First-principles data

r²SCAN+rVV10 run on Si(111) with 100% of its topmost atoms present as Si–H (one H each), band of the Si-H stretch of SiH bonded to three Si (one mode per cell) at the reacting site before the step Si-H* + HfCl4 → Si-HfCl3* + HCl, supercell cross-section 1.2 nm² finished: mean bond length ⟨r⟩ of the stretching bonds = 1.495 Å, longitudinal interatomic force constant (Cartesian IFC) of the bond = 15.8 eV/Å²
r²SCAN+rVV10 run on α-cristobalite SiO2(101) surface with 4.9 single silanol groups per nm², band of the Si-O stretch of OH bonded to Si (mixed with the bend of OH bonded to Si; motion of the slab's own bonds; one mode per cell) at the reacting site before the step O-H* + SiMe3Cl → O-SiMe2Cl* + CH4, supercell cross-section 1.6 nm² finished: mean bond length ⟨r⟩ of the stretching bonds = 1.631 Å, longitudinal interatomic force constant (Cartesian IFC) of the bond = 26.0 eV/Å², contrib. of named motion to band = 42 %